Simulation summary

crystal	space group	method	calculated VBM–CBM gap [eV]
hexagonal sodium hexafluorophosphate	P63/m	hybrid DFT (HSE06)	9.87
orthorhombic SrLuScO4	Cmc21	DFT (r2SCAN)	3.32